First-principles data

crystal  space group  case  theory  remark  result
Bi2Mg2Ba  P-3m1, no. 164  Te_Bi, in the growth environment that most promotes this defect  r²SCAN+rVV10 with HSE06 band edges  -  formation energy in the +1 charge state with the Fermi level at the valence band maximum -0.34 eV; formation energy in the 0 charge state with the Fermi level at the valence band maximum 0.77 eV
Au2ThGe2 (001)  I4/mmm, no. 139  terminated by half a plane of Au, with Ge beneath  r2SCAN  -  E_surf 0.58 J/m2
sapphire (aluminum oxide)  -  N_O-H_i associate  HSE06  -  binding energy of the complex (N_O^+1 + H_i^+1 ⇌ (N_O-H_i)^+2, positive = bound) -0.06 eV; binding energy of the complex (N_O^0 + H_i^+1 ⇌ (N_O-H_i)^+1, positive = bound) 0.40 eV; binding energy of the complex (N_O^-1 + H_i^+1 ⇌ (N_O-H_i)^0, positive = bound) 2.36 eV; binding energy of the complex (N_O^-1 + H_i^-1 ⇌ (N_O-H_i)^-2, positive = bound) -0.42 eV
NbTaLi2O6  P4mm, no. 99  Vac_O^0, 1a position, fractional coordinates 0, 0, 0.71, oxygen-rich environment  r2SCAN  Another defect let the crystal relax to a form that is 6 meV per atom lower, so the crystal is unstable at 0 K, and these numbers are for the undistorted form  E_form 4.57 eV
SnBeAsP  I212121, no. 24  hole self-trapping  r2SCAN  no self-trapped carrier was found  polaron self-trapping energy 0.00 eV
Ti3O3N2  Cmcm, no. 63  C_O, 4c (0, 0.75, 0.25)  HSE06  further charges may be stable  trap level Et − Ev (+4/-2) 1.87 eV; trap depth Ec − Et (+4/-2) 0.86 eV
sodium metathioborate (11-20)  R-3c, no. 167  Na2S-terminated, with S beneath, from the bulk band edges  r2SCAN  -  valence band maximum below the vacuum level 4.65 eV
IGZO  P2/m, no. 10  F_O-Hf_In associate, ordered alloy phase  HSE06  -  binding energy of the complex (Fermi level at the valence band maximum, positive = bound) -0.13 eV; binding energy of the complex (Fermi level in the middle of the gap, positive = bound) -0.13 eV; binding energy of the complex (Fermi level at the conduction band minimum, positive = bound) -0.13 eV; binding energy of the complex (neutral pair from neutral constituents, positive = bound) -0.13 eV
SnCdAsP  I212121, no. 24  Pm_Cd, in the growth environment that most promotes this defect  r²SCAN+rVV10 with HSE06 band edges  -  formation energy ΔEf with the Fermi level at the center of the bandgap 1.57 eV
Be13Ca (110)  Fm-3c, no. 226  CaBe-terminated, with Be beneath and, on the other side, Be-terminated, with 2 Be beneath  r2SCAN  -  average surface energy 2.33 J/m2; mean tensile surface stress τ (in-plane average) 1.0 N/m
HfO2  Pca21  La on Hf's site next to a vacancy of O  PBE0  -  metastable trap level Et − Ev (-1/-2) 5.83 eV; metastable trap level Et − Ev (-2/-3) 5.77 eV
Zn4MgY2 (100)  C2/m, no. 12  Mg-terminated, with Zn beneath  r2SCAN  -  work function 3.72 eV
Na3CoO3  P-1  (11-2) surface, ending in Na over O, from the bulk band edges  HSE06  -  EA 1.16 eV
Mg8B5N10I  Imma, no. 74  Vac_B, Wyckoff site 8h, x = 0, y = 0.11, z = 0.1  HSE06  -  trap level Et − Ev (0/-1) 3.18 eV; trap depth Ec − Et (0/-1) 0.75 eV
Cd2HgO3  R-3m, no. 166  Vac_Cd, host decomposition products as atomic reservoirs  r²SCAN with HSE06 band edges  further charges may be stable  formation energy ΔEf with the Fermi level at the center of the bandgap 4.16 eV
rutile germania  -  N_O-H_i associate  PBE0  N_O–H_i(+4) may not be converged  trap level Et − Ev (+4/+1) 0.52 eV